a-SiO₂ with CH₃ bonded to surface Si at 4.1 groups/nm², surface Si atom (bonded to 3 O, and to F of the adsorbate; 1.5 Å below the adsorbate-free surface's top heavy atom) beside reacted atomic F (bonded to the surface, from which CH3 came loose), adsorption density 0.69 nm⁻² by PBEsol ΔSCF on r²SCAN+rVV10 geometries (remark: its lab check passed, but had no case like this; one small patch, and a learned potential made the glass; other products may be lower) -> core-level Si 2p3/2 binding energy (from the vacuum level of the adsorbate-free surface, calibrated to one measured line) 108.25 eV, core-level Si 2p3/2 binding-energy shift (relative to the substrate's own line) 0.42 eV
an isolated pair of neutral V and Cu atoms, lowest electronic state found, head-on collision, by centre-of-mass energy by scalar-relativistic r²SCAN (remark: not checked against measurements; r2SCAN's free V atom has a configuration that isn't the lowest in CCSD(T)) -> distance of closest approach (at 1 eV) 1.720 Å, distance of closest approach (at 3 eV) 1.605 Å, distance of closest approach (at 10 eV) 1.394 Å, distance of closest approach (at 30 eV) 1.176 Å, distance of closest approach (at 100 eV) 0.933 Å, distance of closest approach (at 300 eV) 0.715 Å
zinc-blende InP (#216), lead dopant on an indium site, q = +1, without phonon-carrier scattering by HSE06 (partly with r²SCAN force constants) + T-matrix and Boltzmann transport (remark: the same calculation in r2SCAN missed its lab check on dopants that give free carriers; the defect's scattering is probably a little low) -> lattice thermal conductivity at 300 K (1e17 defects/cm³) 71.4 W/(m K), lattice thermal conductivity at 300 K (1e18 defects/cm³) 69.1 W/(m K), lattice thermal conductivity at 300 K (1e19 defects/cm³) 56.1 W/(m K), lattice thermal conductivity at 300 K (1e20 defects/cm³) 31.4 W/(m K), lattice thermal conductivity at 300 K (1e21 defects/cm³) 13.6 W/(m K)
monolayer WSe₂ capped with amorphous HfO₂, W atom (bonded to 5 Se at 2.47 to 2.55 Å; 2.6 Å from the defect's centre; 3.0 Å into the monolayer WSe2 from the interface) at a Se vacancy (charge -2; 1.6 Å into the monolayer WSe2 from the interface) in a stack by PBEsol ΔSCF on HSE06+D3(BJ) geometries (remark: atoms' shifts narrowly missed their lab check; one small model of the interface) -> core-level W 4f binding-energy shift (relative to the same atom without the defect) -1.23 eV, initial-state part of the W 4f shift (relative to the same atom without the defect) -1.18 eV, final-state (screening) part of the W 4f shift (relative to the same atom without the defect) -0.05 eV